DFT results

Formula  Space group  System  Method  Result
NaAgCl2 (sodium silver chloride)  #59  -  DFT (PBEsol)  lattice parameter a 3.955 Å; b 5.516 Å; length of lattice vector c 7.707 Å; calculated density 3.985 g/cm³; average nearest-neighbor distance 2.731 Å; Na–neighbour distance averaged over the 6 closest atoms 2.786 Å
NiCuAl  I4mm  In substituting for Al, 1 in 9  DFT (PBEsol)  lattice parameter a 2.945 Å; length of lattice vector c 8.288 Å; average of the 14 shortest interatomic distances from the doping site 2.708 Å; relative variation of the volume per atom 2.268 %
SiGe5N8  Pm  Ce substituting for Ge (site 5 of 5), 1 in 10  DFT (PBEsol)  lattice parameter a 8.164 Å; b 3.087 Å; average of the 4 shortest interatomic distances from the doping site 2.138 Å; relative variation of the volume per atom 4.854 %
As3 Ga4 Sb1  #160  -  DFT (PBE)  lattice parameter a 4.154 Å; length of lattice vector c 40.67 Å